First-principles data

[G0W0+BSE] orthorhombic KNaC₂N₂ (Pmc2₁, No. 26): ground-state direct-exciton binding energy = 4.302 eV, first bright exciton energy E_X = 5.603 eV, refractive index at 589 nm including excitonic effects = 1.330 [experiment: KNaC2N2 (phase not stated): refractive index = 1.465 (at 589 nm)]
[DFT (r2SCAN)] rhombohedral MgZnSn₂O₆ (R3, No. 146) (remark: without LO-TO splitting): highest optical phonon frequency at Γ = 636 cm-1
[DFT (r2SCAN)] tetragonal LaCuGa₂Al₄ (P4/mmm, No. 123): D(E) averaged from about 0.2 eV below to about 0.2 eV above E_F = 0.227 states/eV per atom
[SevenNet-0 (machine-learned potential)] tetragonal Cs₂Ag₂SeTe (P4mm, No. 99) (remark: without LO-TO splitting): highest optical phonon frequency at Γ = 99 cm-1
[PET-OMAD-S (machine-learned potential)] cubic ZrNbV₄ (F-43m, No. 216): polycrystalline longitudinal sound velocity = 4.795 km s⁻¹, polycrystalline transverse sound velocity = 1.255 km s⁻¹, Debye temperature from elastic constants = 172.0 K
[DFT (r2SCAN)] monoclinic MgZn₄Se₃Te₂ (Cm, No. 8), -2% biaxial strain in the (001) plane: calculated minimum direct band gap = 1.764 eV
[HSEsol] CsCl-type quicklime: calculated minimum direct band gap = 4.749 eV [experiment: CaO (NaCl structure, Fm-3m): smallest direct gap = 6.88 eV (2 K, at X)]
[DFT (r2SCAN)] tetragonal NbIrCo₂ (P4/mmm, No. 123), -1.6% biaxial strain in the (110) plane (remark: without LO-TO splitting): highest optical phonon frequency at Γ = 254 cm-1